Calculated properties

a-Al2O3 with F (reconstructed), one impact of a neutral 25 eV Ar atom, 0 K slab, normal-incidence trajectory whose line lies 0.41 Å from Al 1.6 Å under the top and 1.94 Å from O 0.8 Å under the top | r2SCAN molecular dynamics (remark: one trajectory, not a mean; a learned potential made the glass) | greatest recoil energy of any of the slab's F atoms: 1.99 eV